Computed values

Crystal, Symmetry, Theory, Energy below which phonons contribute half of the electrical resistivity at 77 K [meV]
Ti₂AlC, R3m, r²SCAN, 26
LaSn₂, Cmmm, r²SCAN, 7.9